SrTe3O8 (No. 84) | DFT-r2SCAN | net magnetic moment μ: 0.0 Bohr magnetons per atom
La2SbN (No. 129) | r²SCAN+rVV10 | net magnetic moment μ: 0.0 Bohr magnetons per atom
Si3As2O9 (P63/m) | DFT-r2SCAN | net magnetic moment μ: 0.0 Bohr magnetons per atom
NaErTe2 (No. 166) | r²SCAN+rVV10 (remark: 4f moments left out) | net magnetic moment μ: 0.0 Bohr magnetons per atom